Simulation summary

When HfAuIn in F4̄3m, cubic is calculated with DFT-HSE06, the calculated minimum direct energy gap is 1.189 eV and the directionally averaged hole effective mass (harmonic mean) is 0.497 m_e.
When TaNb₃P₄O₄ in Cm, monoclinic is calculated with DFT-PBEsol (remark: without LO-TO splitting), the top zone-centre optical mode is 774 cm⁻¹.